According to DFT-PBEsol, Ni5Sn [C2/m] (spins ferromagnetic) has a calculated VBM–CBM gap of 0.00 eV.
At the DFT-HSE06 level, Fe2Pd [#164] shows a calculated VBM–CBM gap of 0.00 eV.
According to SCAN0, Sc2Te3 [Fddd] (+2.4% shear strain between [100] and [001]) has a calculated VBM–CBM gap of 1.49 eV.
According to r2SCAN0, Li5PO [#123] has a calculated VBM–CBM gap of 2.18 eV.
According to DFT-HSE06, Bi2InS4Cl [#12] has a calculated VBM–CBM gap of 2.43 eV.
According to DFT-HSE06, SrPt2SnGe [#129] has a calculated VBM–CBM gap of 0.00 eV.
According to DFT-r2SCAN, Pb2NiWO6 [#12] has a calculated VBM–CBM gap of 2.23 eV.
At the HSE06+D3 level, OsCl4 [#65] (+1% isotropic strain within the (001) plane) shows a calculated VBM–CBM gap of 2.11 eV.
According to DFT-r2SCAN, Ga2In2B2AsSb5 [#25] (pressurized to 1.5 GPa) (remark: doubtful: the gap is so narrow that the bands may be crossed or inverted) has a calculated VBM–CBM gap of 0.07 eV.
According to HSE06@PBE, ordered Hf0.5Zr0.5O2 [#65] has a calculated VBM–CBM gap of 5.64 eV.
According to DFT-HSE06, TiZrCN [#160] has a calculated VBM–CBM gap of 0.00 eV.
According to DFT-HSE06, ZrTiV3Ni [#160] (at the lattice parameters of ZrTiV3Ir) has a calculated VBM–CBM gap of 0.00 eV.